DFT results

In5O2 [P-3m1, trigonal], spin-orbit: if heavy / r2SCAN with the coupling to phonons / Sommerfeld coefficient γ (r2SCAN, SOC-corrected where applicable) 10.05 mJ/(mol K²)
Bi2NiCoZr2CaSb [P3m1, trigonal], temperature: 300 / Boltzmann equation in PET-MAD, on a structure that the potential relaxed and DFT didn't / off-diagonal share of the lattice thermal conductivity at 300 K in an MLIP-based BTE calculation 2.00 % / four-phonon scattering rate normalized to the total rate for heat-carrying phonons at 300 K (BTE with MLP force constants) 5.0 % / phonon MFP at 50% of cumulative κ_L at 300 K from the Boltzmann transport equation with an MLIP 39.4 nm / lattice contribution to the a-axis thermal conductivity at 300 K (MLFF + BTE) 5.80 W/m-K / bb component of the lattice thermal conductivity tensor at 300 K (BTE with MLIP force constants) 5.80 W/m-K / κ_ph ∥ c (300 K, BTE, ML potential) 2.62 W/m-K
InScSe2 [R-3m, rhombohedral] / vdW-DF-cx / density 5.37 g/cm^3 / energy relative to competing phases 3 meV atom⁻¹
Ba5O4 [I4/mmm, tetragonal] / optB86b-vdW / formation energy -2.40 eV/atom
Y4Sb3Te5 [P-4m2, tetragonal], spin-orbit: if heavy / the bands' velocities (r2SCAN, with PBEsol's spin-orbit correction) / plasma frequency (r2SCAN, with any SOC correction) 4.66 eV
InYTe2 [R-3m, rhombohedral] / r2SCAN / shear elastic modulus 21 GPa / elastic modulus (E) 51 GPa
NbTlO2F2 [Pc, monoclinic] / r2SCAN / cell volume per atom 15.7 Å³/atom
Hg2GeSe4 [I-42m, tetragonal] / r2SCAN+rVV10 / formation energy -0.27 eV/atom
ScSbO4 [P-42_1m, tetragonal] / r2SCAN / net magnetization 0.00 μB per atom
Ru2YGeC [Cmcm, orthorhombic], spin-orbit: if heavy / r2SCAN / r2SCAN square-wire resistivity ρ (w = 8 nm, T = 300 K, any SOC correction included) 50.1 μΩ cm
BiSbF6 [Pmn21] / r2SCAN / net magnetization 0.00 μB per atom
Ca2HgSn [Fm-3m] / HSE06 / calculated band gap 0.25 eV
Ag2Ba3Li2NaPo2Te6 [Cmm2, orthorhombic] / r2SCAN+rVV10 / bulk modulus B_0 35 GPa
Cu3H2 [R-3c] / PBEsol / Allen–Dynes logarithmic average frequency 36.2 meV / clean-limit London penetration depth 45 nm / clean-limit coherence length 37 nm / superconducting gap anisotropy on the Fermi surface 56 % / product λ⟨ω²⟩ of EPC constant and mean square phonon frequency 3130 meV²
ZnI2Cl [C2, monoclinic] / r2SCANh / cell volume per atom 38.1 Å³/atom
BiSnLaLi [P4/nmm, tetragonal] / r2SCAN+rVV10 / energy relative to competing phases 75 meV atom⁻¹ / N(E_F) 0.50 per eV per atom